Calculated properties

GGA-PBEsol gives MgCu₂F₆ (P3̄1m) (remark: doubtful: the cell is unstable against strain in DFT) a second-order elastic constant C11 of 82.54 GPa, a second-order elastic constant C12 of 156.3 GPa, a second-order elastic constant C13 of 82.41 GPa, a second-order elastic constant C33 of 111.0 GPa and a second-order elastic constant C44 of -72.59 GPa.

HSE06 predicts that MnMoP₂ (P6₃/mmc) (remark: doubtful: the result may have an error that comes from the set-up or the analysis) has a second-order elastic constant C11 of 25.63 GPa, a second-order elastic constant C12 of -127.0 GPa, a second-order elastic constant C13 of -52.47 GPa and a second-order elastic constant C33 of 110.2 GPa.

r²SCAN gives W₃Se₄ (P6₃/m) (using the Nb₃Se₄ cell parameters) a second-order elastic constant C11 of 42.75 GPa, a second-order elastic constant C12 of 50.08 GPa, a second-order elastic constant C13 of 27.89 GPa, a second-order elastic constant C33 of 91.44 GPa and a second-order elastic constant C44 of 41.22 GPa.

SevenNet-l3i5 (machine-learned potential) predicts that Ni₂Te (P6₃/mmc) has a second-order elastic constant C11 of 162.5 GPa, a second-order elastic constant C12 of 196.6 GPa, a second-order elastic constant C13 of 95.09 GPa, a second-order elastic constant C33 of 140.2 GPa and a second-order elastic constant C44 of 37.13 GPa.

PET-OMat-S (machine-learned potential) gives Pb3SnHgTe5 (R3m) a second-order elastic constant C11 of 26.63 GPa, a second-order elastic constant C12 of 53.39 GPa, a second-order elastic constant C13 of 25.89 GPa, a second-order elastic constant C33 of 40.08 GPa and a second-order elastic constant C44 of -29.51 GPa.

SevenNet-0 (machine-learned potential) gives RbBaAs (P6̄2m) a second-order elastic constant C11 of 20.90 GPa, a second-order elastic constant C12 of 22.95 GPa, a second-order elastic constant C13 of 12.63 GPa, a second-order elastic constant C33 of 45.90 GPa and a second-order elastic constant C44 of 7.32 GPa.

MACE-MPA-0 (machine-learned potential) gives GaScO₃ (R3m) (using the GaAlO₃ cell parameters) a second-order elastic constant C11 of 320.8 GPa, a second-order elastic constant C12 of 309.9 GPa, a second-order elastic constant C13 of 271.5 GPa, a second-order elastic constant C33 of 453.3 GPa and a second-order elastic constant C44 of -38.91 GPa.

PET-MAD-S 1.6 (machine-learned potential) gives LaAg₂Cd₂ (I4/mmm) a second-order elastic constant C11 of 57.38 GPa, a second-order elastic constant C12 of 71.60 GPa, a second-order elastic constant C13 of 68.60 GPa, a second-order elastic constant C33 of 89.59 GPa and a second-order elastic constant C44 of 13.54 GPa.

SevenNet-l3i5 (machine-learned potential) gives HgIn₇ (Fm3̄m) a second-order elastic constant C11 of 24.68 GPa, a second-order elastic constant C12 of 28.56 GPa and a second-order elastic constant C44 of -2.13 GPa.

PET-OMat-S (machine-learned potential) gives NiRu (Pm-3m) (on the lattice of NiCu) a second-order elastic constant C11 of 375.9 GPa, a second-order elastic constant C12 of 394.9 GPa and a second-order elastic constant C44 of 248.7 GPa.

PET-OMat-S (machine-learned potential) gives AuCu2In2 (I4mm) a second-order elastic constant C11 of 76.71 GPa, a second-order elastic constant C12 of 73.58 GPa, a second-order elastic constant C13 of 60.43 GPa, a second-order elastic constant C33 of 94.12 GPa and a second-order elastic constant C44 of -36.20 GPa.

EAM (force field) predicts that TaNiAgAl (F4̄3m) has a second-order elastic constant C11 of 88.36 GPa, a second-order elastic constant C12 of 102.8 GPa and a second-order elastic constant C44 of 45.11 GPa.